Calculated properties

Compound	Space group	System	Method	Remark	Result	experiment
SnMg₂GeO₆	R3	-	PBEsol	-	computed band gap 2.9 eV	-
ordered AlP₀.₂₅As₀.₇₅	I-42m	-	PET-OMat-S (machine-learned potential)	-	volume 23 Å³ per atom	-
CuSn3O4	P4mm	-	rev-vdW-DF2	-	lattice constant a 3.844 Å; lattice constant c 9.063 Å; density 5.996 g/cm³; mean distance to the nearest neighbour 2.136 Å; shortest distance from O to its first shell of neighbours 1.955 Å; longest distance from O to its first shell of neighbours 2.259 Å	-
FeC2N2S2	P-1	-0.8% biaxial strain in the (001) plane	rVV10	-	longest distance from C to its first shell of neighbours 1.175 Å; strain normal to the (001) plane 0.657 %	-
Cu	Fm-3m	-	PBEsol	-	lattice constant a 3.558 Å; density 9.373 g/cm³; mean distance to the nearest neighbour 2.516 Å	a = 3.615 Å (fcc), density = 8.92 g/cm³ (cubic, 293 K)
Ta₂N	R-3m	-	LDA	-	density of states within about 0.2 eV of the Fermi level 0.592 states/eV per atom; mean Fermi velocity 4.325 10⁵ m/s	-
stannite CdCu₂SiTe₄	-	at 8 GPa	HSE06	-	computed smallest direct gap 1.557 eV	-
SnSi11	P-4m2	+2% biaxial strain in the (001) plane	PBEsol	-	energy relative to the unstrained cell 7.793 meV/atom; mean in-plane stress, positive in tension 2.893 GPa	-
MoSnCaO₆	P312	-	PBE	doubtful	hole mass (harmonic mean over directions) 4.125 m_e	-
AgLi₄F₅	C2/m	+1.5% biaxial strain in the (001) plane	PBEsol	-	longest distance from Li to its first shell of neighbours 2.078 Å; strain normal to the (001) plane -1.590 %	-
Al₃Pt₂	P-3m1	-1.6% biaxial strain in the (0001) plane	MACE-MPA-0 (machine-learned potential)	-	volume 16 Å³ per atom	-
fluorite-type NiSi₂	-	-	GFN1-xTB (tight binding)	-	shear modulus (Hill average) 6.76 GPa; Young's modulus (Hill average) 19.83 GPa; elastic constant C11 98.09 GPa; elastic constant C12 97.03 GPa; elastic constant C44 20.07 GPa; Poisson's ratio (Hill average) 0.466	-
NiCuAl2	P4/mmm	+4.5% biaxial strain in the (001) plane	PET-OMAD-S (machine-learned potential)	-	energy relative to the unstrained cell 16.33 meV/atom; mean in-plane stress, positive in tension 5.195 GPa	-
MoNbN₂	P-3m1	-	MACE-MPA-0 (machine-learned potential)	-	elastic constant C44 157.6 GPa	-
SnTaBa₂O₆	P4/mmm	+2.4% biaxial strain in the (001) plane	WC	-	density of states within about 0.2 eV of the Fermi level 0.097 states/eV per atom	-
WCdMg₂O₆	Imm2	-	SevenNet-0 (machine-learned potential)	without LO-TO splitting	highest zone-center phonon 808 cm⁻¹	-